Task: estimate the r2SCAN + SOC result for triclinic C$_{30}$H$_{30}$N$_{8}$O$_{6}$ (space group P-1, triclinic).
Answer: SOC-induced valence-band spin splitting 0.00 meV, valence-band spin-splitting constant 0.00 eV Å, conduction-band spin splitting Δ$_{c}$ 0.00 meV and spin-splitting coefficient α$_{CB}$ 0.00 eV Å

Q: What does DFT-r2SCAN give for monoclinic Li$_{2}$Nb$_{4}$O$_{11}$ (space group C2/c, monoclinic)?
A: The average Bader volume of Li is 4.0 Å³, the average Bader volume of Nb is 8.8 Å³ and the average Bader volume of O is 14.5 Å³.

Q: What does DFT-r2SCAN give for BaCoAl4 (space group Pmma)?
A: The Fermi-level density of states is 0.44 per eV per atom.

Q: What does DFT-r2SCAN give for orthorhombic Y$_{3}$GeS$_{6}$ (space group Cmc2$_{1}$, orthorhombic)?
A: The E$_{form}$ is -1.8 eV atom⁻¹.

Task: estimate the r2SCAN+U result for monoclinic Li$_{4}$Mn$_{3}$V(PO$_{4}$)$_{4}$ (space group Pm, monoclinic).
Answer: O 2p electron count per atom (filled states) 5.1 and barycentre of the filled part of the O 2p band referenced to the valence band edge E$_{v}$ -5.79 eV

Q: What does DFT-r2SCAN give for tetragonal Sc$_{2}$Zn$_{2}$Sn (space group P4/mbm, tetragonal)?
A: The average Bader volume of Sc is 12.7 Å³, the average Bader volume of Zn is 21.2 Å³ and the average Bader volume of Sn is 29.7 Å³.

Task: estimate the DFT-r2SCAN result for Ca3La3(BO3)5 (space group P63mc).
Answer: energy separation ΔE to the next valence band 0.10 eV

Task: estimate the DFT-r2SCAN result for monoclinic Sc$_{2}$PdGa$_{2}$ (space group C2/m, monoclinic).
Answer: shortest Pd–Ga bond length 2.46 Å, shortest Ga–Ga bond length 2.54 Å and shortest Sc–Ga bond length 2.87 Å

Task: estimate the DFT-r2SCAN result for trigonal KScCu$_{2}$P$_{2}$ (space group P-3m1, trigonal).
Answer: bare Drude plasma energy 2.12 eV, lowest unscreened intraband plasma energy over electric-field directions 0.21 eV, lowest-energy plasmon 0.71 eV, above-plasmon transparency window width 0.44 eV, solar absorptance of an opaque sample 62 % and T$_{lum}$ (film thickness 10 nm) 32 %

Task: estimate the DFT-r2SCAN result for tetragonal MnPt$_{5}$Sb (space group P4/mmm, tetragonal).
Answer: Fermi-level density of states 0.42 per eV per atom

Q: What does DFT-r2SCAN give for tetragonal SrPd$_{2}$Ag$_{4}$ (space group I4/mmm, tetragonal)?
A: The interband ε$_{2}$ at 3 eV is 8.0 and the interband ε$_{2}$ at 5 eV is 3.8.

Q: What does DFT-r2SCAN give for tetragonal Ca$_{4}$Zn$_{3}$In (space group I4/mmm, tetragonal) (remark: metallic, and in good metals electrons carry most of the heat)?
A: The K/μ is 1.59, the longitudinal sound velocity is 4.20 km/s, the speed of sound (transverse waves) is 2.46 km/s, the mean sound velocity v$_{m}$ is 2.73 km/s, the Debye temperature T$_{D}$ is 276 K and the κ$_{ph}$,min is 0.59 W/(m K).

Task: estimate the DFT-r2SCAN result for orthorhombic BaCaSi$_{2}$ (space group Pmc2$_{1}$, orthorhombic).
Answer: E$_{form}$ -0.5 eV atom⁻¹

Task: estimate the DFT-r2SCAN result for tetragonal Ba$_{3}$Mg (space group P4/mmm, tetragonal).
Answer: real part of the dielectric function at 633 nm -4.6 and Im(ε) at 633 nm 7.8

Task: estimate the r2SCAN+U result for monoclinic K$_{2}$PuCl$_{6}$ (space group C2/m, monoclinic).
Answer: saturation magnetisation μ_0M_s 0.17 T

Q: What does DFT-r2SCAN give for monoclinic Li$_{2}$Pt$_{3}$S$_{4}$ (space group P2$_{1}$/c, monoclinic)?
A: The atomisation energy per atom including spin-orbit effects is 4.17 eV atom⁻¹.

Q: What does DFT-r2SCAN give for Pt2CuB (space group Cmcm, #63)?
A: The stiffness matrix element C$_{44}$ is 64.7 GPa, the stiffness matrix element C$_{55}$ is 74.5 GPa and the stiffness matrix element C$_{66}$ is 117 GPa.

Q: What does DFT-r2SCAN give for MnPS (space group P21/c)?
A: The Fermi-level density of states is 0.13 per eV per atom.

Task: estimate the DFT-r2SCAN result for Ca2Cu3Ga6 (space group P-62m).
Answer: E$_{form}$ -0.4 eV atom⁻¹

Q: What does DFT-r2SCAN give for orthorhombic SrAgGa$_{4}$ (space group Cmcm, orthorhombic)?
A: The E$_{form}$ is -0.3 eV atom⁻¹.

Q: What does DFT-r2SCAN give for monoclinic WFeP (space group P2$_{1}$/m, monoclinic)?
A: The E$_{form}$ is -0.3 eV atom⁻¹.

Q: What does r2SCAN+rVV10 give for hexagonal La$_{10}$Bi$_{3}$Te$_{3}$ (space group P-62m, hexagonal) (remark: metallic, and in good metals electrons carry most of the heat)?
A: The K/μ is 1.94, the longitudinal sound velocity is 3.56 km/s, the speed of sound (transverse waves) is 1.97 km/s, the mean sound velocity v$_{m}$ is 2.19 km/s, the Debye temperature T$_{D}$ is 204 K and the κ$_{ph}$,min is 0.41 W/(m K).

Q: What does DFT-r2SCAN give for orthorhombic La$_{3}$Ni$_{3}$Al$_{2}$ (space group Pnma, orthorhombic)?
A: The La 5d electron count per atom (filled states) is 2.3, the mean energy of the filled lanthanum 5d states measured from the Fermi level is -1.94 eV, the La 4f electron count per atom (filled states) is 0.2, the mean energy of the filled lanthanum 4f states measured from the Fermi level is -1.43 eV, the Ni 3d electron count per atom (filled states) is 8.9 and the mean energy of the filled nickel 3d states measured from the Fermi level is -1.93 eV.

Q: What does DFT-r2SCAN give for Mg6MnS8 (space group Fm-3m)?
A: The magnetic moment is 0.0 μ_B/atom.